{"compound": "HCOOH* → CHOH* + O* on ethylbenzene-precovered Ru(0001) (1.3 molecules/nm²)", "system": "1.59 nm² cell, PhEt: ethylbenzene", "method": "RPBE//rev-vdW-DF2", "remark": "not checked against measurements; an adsorbed state may be short-lived", "ΔE of reaction with adsorbates at infinite separation [eV]": 0.03}
{"compound": "H loss from adsorbed Mo(NH2)Cl3 to give Mo(NH)Cl3* and H* on β-Mo2N(001) with Mo/N termination", "method": "RPBE//rev-vdW-DF2", "remark": "this method puts whole depositions too far uphill; the program warned about an electronic state", "ΔE of reaction with adsorbates at infinite separation [eV]": 0.11}